Calculated properties

| Formula | Space group | Case | Functional | Remark | E_vac − EF [eV] |
|---|---|---|---|---|---|
| (110)-oriented MnFe2PtNi2 surface | P4mm | 3.7 Å film | HSE06 | not the ground state; doubtful | 4.6 |
| (100)-oriented UIr2Ge2 surface | P4/nmm | 8.3 Å film | HSE06 | not the ground state; doubtful | 4.4 |